cubic indium arsenide (space group F-43m), silicon atom occupying an indium lattice site (SiIn) / DD-RSH-CAM + a hydrogenic model with r2SCAN's band mass (remark: spin-orbit coupling matters here, and is left out; this method missed its lab check) / transition level above valence band (+1/0) 0.53 eV / transition level below conduction band (+1/0) 0.00 eV
monoclinic HfO2 (space group P21/c), Ag on Hf's site / HSE (remark: less sure for a partly filled d or f shell; a charge may not be stable; the host's gap may be too narrow) / transition level above valence band (+1/0) 0.63 eV / transition level below conduction band (+1/0) 5.05 eV / transition level above valence band (0/-1) 0.83 eV / transition level below conduction band (0/-1) 4.85 eV
HfZrO4 (HZO) (space group Cmmm), silicon at an interstitial site (Si_i) / r2SCAN with HSE06 band edges (remark: a lower state may be missing; an unsure finite-size correction; the host's gap may be too narrow) / transition level above valence band (+4/+2) 4.12 eV / transition level below conduction band (+4/+2) 1.18 eV
wurtzite aluminum nitride (space group P63mc), vacancy–beryllium complex (VAl–BeAl), total spin moment of 2 μB in the +2 charge state and 1 μB in the +1 charge state / r²SCAN (remark: the same atoms are lower as another defect; this method missed its lab check) / transition level above valence band (+2/+1) 0.26 eV / transition level below conduction band (+2/+1) 4.64 eV
Sb adatom on free-standing monolayer InSe / r2SCAN+rVV10 + SOC (remark: the same atoms are lower as another defect; such values missed their lab check) / transition level above valence band (0/-1) 1.34 eV / transition level below conduction band (0/-1) 0.71 eV / transition level relative to the vacuum level (0/-1) -4.90 eV
substitutional Te on the Mo site in freestanding 2H-MoTe2 monolayer / dielectric-dependent range-separated hybrid r2SCAN (remark: the defect holds the carrier little better than the perfect sheet does; such values missed their lab check) / transition level above valence band (-1/-2) 1.93 eV / transition level below conduction band (-1/-2) -0.03 eV / transition level relative to the vacuum level (-1/-2) -3.47 eV
1T-ZrS2 (monolayer, free-standing), defect: Ti adatom / rev-vdW-DF2 (remark: such values missed their lab check) / transition level above valence band (0/-1) 1.08 eV / transition level below conduction band (0/-1) 0.06 eV / transition level relative to the vacuum level (0/-1) -5.51 eV / transition level above valence band (-1/-2) 1.41 eV / transition level below conduction band (-1/-2) -0.28 eV / transition level relative to the vacuum level (-1/-2) -5.18 eV
m-zirconia, hydrogen atom occupying an oxygen lattice site (HO), at the 4e position, surrounded by 3 zirconium and 1 oxygen atoms averaging 2.21 Å away / HSE (remark: a charge may not be stable; the host's gap may be too narrow; this method missed its lab check) / transition level above valence band (+1/0) 4.91 eV / transition level below conduction band (+1/0) 0.36 eV / transition level above valence band (0/-1) 5.13 eV / transition level below conduction band (0/-1) 0.13 eV